First-principles data

| Compound | Symmetry | Method | Result |
|---|---|---|---|
| CaO2V | R-3m, no. 166 | Boltzmann equation in r2SCAN+U | relative contribution of phonon coherences to the lattice thermal conductivity at 300 K (BTE, r2SCAN+U) 0.00 %; mean relative phonon linewidth at 300 K (BTE, r2SCAN+U) 0.70 % |
| Mo2O12Y5 | C2, no. 5 | Boltzmann equation in r2SCAN+U | relative contribution of phonon coherences to the lattice thermal conductivity at 300 K (BTE, r2SCAN+U) 37.00 %; mean relative phonon linewidth at 300 K (r2SCAN+U) 7.4 % |
| NiV2O6 | P-1 | Boltzmann equation in r2SCAN+U | relative contribution of phonon coherences to the lattice thermal conductivity at 300 K (BTE, r2SCAN+U) 9.00 %; mean relative phonon linewidth at 300 K (r2SCAN+U) 1.7 % |
| Ca2MnTiO6 | P21/c | Boltzmann equation in r2SCAN+U | relative contribution of phonon coherences to the lattice thermal conductivity at 300 K (BTE, r2SCAN+U) 12.50 %; mean relative phonon linewidth at 300 K (r2SCAN+U) 2.0 % |
| Cu11V6O26 | P-1 | Boltzmann equation in r2SCAN+U | relative contribution of phonon coherences to the lattice thermal conductivity at 300 K (BTE, r2SCAN+U) 32.90 %; mean relative phonon linewidth at 300 K (r2SCAN+U) 3.9 % |
| Sr2Cu(AsO4)2 | C2/m | Boltzmann equation in r2SCAN+U | relative contribution of phonon coherences to the lattice thermal conductivity at 300 K (BTE, r2SCAN+U) 19.00 %; mean relative phonon linewidth at 300 K (BTE, r2SCAN+U) 5.00 % |
| Mg2NiO8Ta2 | C2/c, no. 15 | Boltzmann equation in r2SCAN+U | relative contribution of phonon coherences to the lattice thermal conductivity at 300 K (BTE, r2SCAN+U) 9.00 %; mean relative phonon linewidth at 300 K (BTE, r2SCAN+U) 1.60 % |
| Zn2Ni3O8 | C2/m | Boltzmann equation in r2SCAN+U | relative contribution of phonon coherences to the lattice thermal conductivity at 300 K (BTE, r2SCAN+U) 1.75 %; ratio of maximum to minimum directional lattice thermal conductivity at 300 K from the Boltzmann transport equation with r2SCAN+U 1.75; lowest directional κL at 300 K (r2SCAN+U, phonon BTE) 12.72 W/mK; mean relative phonon linewidth at 300 K (r2SCAN+U) 1.1 %; isotropically averaged lattice contribution to the thermal conductivity at 300 K (DFT+U, r2SCAN functional) 17.47 W/mK |